compound, space group, system, functional, electronic contribution to the dielectric constant as entered in AMSET
CuBSeS, "Cc, #9", -, perturbation theory (r2SCAN), 8.4
Cd2ZnSe3, "Cmc21, #36", "temperature: 900, bands: hse06, carriers: electrons, doping: 19", perturbation theory (r2SCAN), 6.4
ordered ZnSe0.8S0.2, "R3m, #160", -, perturbation theory (r2SCAN), 6.2
Zn2TeS, I-42d, "temperature: 600, bands: hse06, carriers: holes, doping: 19", perturbation theory (r2SCAN), 6.8
ordered CuIn0.5Ga0.5Te2, "I-4, #82", "temperature: 600, bands: hse06, carriers: holes, doping: 19", perturbation theory (r2SCAN), 11.6
Bi6MoO12, "R-3, #148", -, perturbation theory (r2SCAN), 6.6
Cu2HgSiTe3S, "Cm, #8", -, perturbation theory (r2SCAN), 12.4
Mg3SeS2, "C2/c, #15", "temperature: 900, bands: hse06, carriers: holes, doping: 19", perturbation theory (r2SCAN), 5.2
LaGaSe2, R-3m, "temperature: 300, bands: hse06, carriers: electrons, doping: 19", perturbation theory (r2SCAN), 8.2
AgBi2Se3Cl, "C2/m, #12", "temperature: 900, bands: hse06, carriers: electrons, doping: 19", perturbation theory (r2SCAN), 12.0
KTiPSe5, "C2/m, #12", -, perturbation theory (r2SCAN), 6.7
pyrochlore Y2Ge2O7, "Fd-3m, #227", -, perturbation theory (r2SCAN), 4.1
ordered ZnSe0.2S0.8, "I-4, #82", "temperature: 900, bands: hse06, carriers: electrons, doping: 19", perturbation theory (r2SCAN), 5.6
ordered CdTe0.2S0.8, "I-4, #82", "temperature: 600, bands: hse06, carriers: electrons, doping: 19", perturbation theory (r2SCAN), 6.0
Sr4SbI5, "C2/m, #12", -, perturbation theory (r2SCAN), 4.0
Mg3ZnTe4, P-43m, "temperature: 900, bands: hse06, carriers: holes, doping: 19", perturbation theory (r2SCAN), 5.6
AgGaO2, "Pna21, #33", -, perturbation theory (r2SCAN), 4.8
CuHg2AlTe4, "I-4, #82", "temperature: 300, bands: hse06, carriers: electrons, doping: 19", perturbation theory (r2SCAN), 11.4
BaGa2SiSe6, "P1, #1", -, perturbation theory (r2SCAN), 6.1
CuGa2AsTe2, "I-4m2, #119", -, perturbation theory (r2SCAN), 12.4
Cu4HfSe4, I-42m, -, perturbation theory (r2SCAN), 8.2
BaSn2S3, P21/m, -, perturbation theory (r2SCAN), 8.0
Ca3AsN, Pnma, -, perturbation theory (r2SCAN), 7.4
CaBi2Se4, "R-3m, #166", "temperature: 900, bands: hse06, carriers: electrons, doping: 19", perturbation theory (r2SCAN), 10.4